DFT results

We ran r2SCAN+rVV10 on a surface O atom (bonded to 3 La, and to Hf of the adsorbate; 0.9 Å below the adsorbate-free surface's top heavy atom) beside the adsorbed product of the step O-H* + HfCl4 → O-HfCl3* + HCl on hydroxylated hexagonal La₂O₃(0001) surface at a coverage of 10.0 OH nm⁻² (θ = 0.83 nm⁻²) (remark: one of several forms of this termination; the surface is metastable, as it has a lower form; the product may have lower forms) and found that its O-La bond length (min) is 2.49 Å, its largest bond length d(O–La) is 2.59 Å and its d(O–Hf_ads) is 1.95 Å.